Calculated properties

[DFT-r2SCAN] non-crystalline In–Ga–Zn oxide with [In]:[Ga]:[Zn] = 3:2:1, In atom (bonded to 6 O; 3.81 Å from the defect) at an O vacancy (charge 0; the missing O was bonded to 2 In and 1 Ga; nearest metals In at 1.7 Å, In at 1.9 Å, Ga at 2.6 Å, Ga at 3.1 Å and Ga at 3.4 Å) (remark: not checked against measurements; a learned potential made the glass; with the core hole its sign may differ): In 1s binding energy shift in the initial-state approximation, relative to the In mean in the pristine film = 0.03 eV, initial-state contribution to the In 1s binding energy shift, referenced to the same atom with no defect present = -0.02 eV
[DFT-r2SCAN] amorphous oxide of In and Ga in the atomic ratio 2:1, In atom (bonded to 5 O; 3.00 Å from the defect) at interstitial H (charge -1; as a hydroxyl; nearest metals Ga at 2.4 Å, In at 2.5 Å, In at 2.7 Å, In at 2.9 Å and In at 3.0 Å) (remark: not checked against measurements; a learned potential made the glass; the structure isn't a minimum in HSE06; it may ionize in a larger cell; metals trap two of the electrons, and in HSE06 such forms are almost never as stable as charge +1; without the cell's charged background, about 0.2 eV higher per unit of positive charge; with the core hole its sign may differ): In 1s binding energy shift in the initial-state approximation, relative to the In mean in the pristine film = 0.29 eV, initial-state contribution to the In 1s binding energy shift, referenced to the same atom with no defect present = 0.21 eV
[DFT-r2SCAN] non-crystalline In–Ga–Zn oxide with [In]:[Ga]:[Zn] = 2:1:3, In atom (bonded to 6 O; 2.76 Å from the defect) at an O vacancy (charge +2; the missing O was bonded to 2 In and 1 Zn; nearest metals Zn at 2.1 Å, In at 2.4 Å, In at 2.8 Å, Zn at 3.1 Å and Zn at 3.1 Å) (remark: not checked against measurements; a learned potential made the glass; includes a lasting rearrangement of the glass; without the cell's charged background, about 0.2 eV higher per unit of positive charge; with the core hole its sign may differ): In 1s binding energy shift in the initial-state approximation, relative to the In mean in the pristine film = 0.39 eV, initial-state contribution to the In 1s binding energy shift, referenced to the same atom with no defect present = 0.31 eV
[DFT-r2SCAN] amorphous oxide of In and Ga in the atomic ratio 3:1, In atom (bonded to 4 O; to 5 O without the defect; 2.29 Å from the defect) at an O vacancy (charge 0; the missing O was bonded to 2 In and 1 Ga; nearest metals In at 1.6 Å, Ga at 1.6 Å, In at 2.3 Å, In at 3.2 Å and Ga at 3.5 Å) (remark: not checked against measurements; a learned potential made the glass; with the core hole its sign may differ): In 1s binding energy shift in the initial-state approximation, relative to the In mean in the pristine film = 0.70 eV, initial-state contribution to the In 1s binding energy shift, referenced to the same atom with no defect present = 0.42 eV